{"formula": "C dangling-bond defect with three C back-bonds near the SiO₂/diamond(111) interface", "case": "0.9 Å into the diamond from interface 1", "xc": "HSE06", "remark": "one site in one model; one charge is only metastable; this method failed its lab check on Si and SiC", "transition level above valence band of diamond (+1/0) [eV]": -0.05, "transition level below conduction band of diamond (+1/0) [eV]": 5.35, "transition level above valence band of amorphous SiO2 (+1/0) [eV]": 3.60, "transition level below conduction band of amorphous SiO2 (+1/0) [eV]": 3.87}